According to r²SCAN, amorphous Fe61B24Si15 (remark: a learned potential made the glass) has a dens. of 6.658 g/cc, an average coordination number of 11.7, a bond length averaged over all bonds of 2.428 angstrom and a per-atom formation energy of -0.0490 eV atom⁻¹.
At the r²SCAN+rVV10 level, amorphous Y41Zr38Hf21 oxide (remark: a learned potential made the glass) shows a dens. of 6.184 g/cc, a tensile modulus of 125 GPa, a mean cation coordination number of 6.45, a bond length averaged over all bonds of 2.203 angstrom and a per-atom formation energy of -3.76 eV atom⁻¹.
According to r²SCAN+rVV10, amorphous indium tin oxide (In₀.₈₉Sn₀.₁₁O₁.₅₅₅) (remark: a learned potential made the glass) has a dens. of 6.805 g/cc, a tensile modulus of 107 GPa, a mean cation coordination number of 5.63, a bond length averaged over all bonds of 2.147 angstrom and a per-atom formation energy of -1.78 eV atom⁻¹.
According to r²SCAN+rVV10, a-Se₀.₅₉As₀.₃₁Te₀.₁ (remark: a learned potential made the glass) has a dens. of 4.579 g/cc, a tensile modulus of 14.4 GPa, an average coordination number of 2.33, a bond length averaged over all bonds of 2.456 angstrom and a per-atom formation energy of -0.00242 eV atom⁻¹.